Gd<sub>2</sub>CuSe<sub>4</sub>O<sub>12</sub> (P2<sub>1</sub>/c, #14) was studied in r2SCAN+U, where its Θ<sub>CW</sub> equals 0.18 K.

Within r2SCAN+rVV10, C<sub>10</sub>H<sub>14</sub>MnN<sub>4</sub>O<sub>8</sub> (P-1, #2) is found to have a Θ<sub>CW</sub> of -0.60 K.

KGdS<sub>2</sub>O<sub>8</sub> (P-1, #2) was studied in DFT (r2SCAN), where its Θ<sub>CW</sub> equals -0.33 K.

Within r2SCAN+U, CoCdF<sub>6</sub> (R-3, #148) is found to have a Θ<sub>CW</sub> of -2.6 K.